With GGA-PBEsol, we obtain for a neutral interstitial oxygen atom in W3Mo2N5 in P-6m2 (40-atom cell, from the pure elements) a formation energy of 0.70 eV.

With r²SCAN, we obtain for the (110) surface of TiNbGe4 in F222 (8.6 Å film) a density of states within about 0.2 eV of the Fermi level of 0.646 states/eV per atom.

Calculations on YB12(001) surface in Fm-3m (7.5 Å film) with LDA yield a work function of 5.42 eV. Experiment gives YB12 (Fm-3m) a work function of 4.59 eV (298 K).

Calculations on a cadmium atom occupying an aluminum lattice site in 2H delafossite AuAlO2 (1 in 8) with GGA-PBE yield a substitution energy of 6.38 eV.

Calculations on the (11-20) surface of MnTiSb2 in P-3m1 (4.0 Å film) with GGA-PBE yield a density of states within about 0.2 eV of the Fermi level of 0.528 states/eV per atom, a spin polarisation near the Fermi level of -14.43 % and a largest spin moment on one atom of 3.778 μB.

Calculations on a sheet of B2O3 in R-3c (2 layers) with HSE06@PBE yield an electron affinity of 1.58 eV.

With GGA-PBE, we obtain for Al2Cd(100) surface in I4/mmm (9.1 Å film) a density of states within about 0.2 eV of the Fermi level of 0.379 states/eV per atom.

With LAK, we obtain for a silicon atom occupying a nitrogen lattice site in LiH2N in Fddd (25% Si) a net spin moment of the cell of 1 μB and a largest spin moment on one atom of 0.257 μB.

Calculations on a neutral missing lithium atom in NaLiNb2O6 in R3 (40-atom cell) with r²SCAN yield a net spin moment of the cell of 1 μB and a largest spin moment on one atom of 0.091 μB.

Calculations on a platinum atom occupying a palladium lattice site in CsCl-type LiPd in Pm-3m (1 in 16) with GGA-PBEsol yield a lattice constant a of 2.937 Å, a mean distance from the doped site to its 8 nearest neighbours of 2.540 Å and a change in volume per atom of -0.206 %.

Calculations on a molybdenum atom occupying a tungsten lattice site (site 2 of 2) in TaNbW2S8 in Pmm2 (1 in 4) with PBE+D3(BJ) yield a substitution energy of -0.16 eV.

Calculations on an atomically thin sheet of HfZrS2Se2 in Cm (2 layers) with HSE06@PBE yield a theoretical smallest direct gap of 1.404 eV.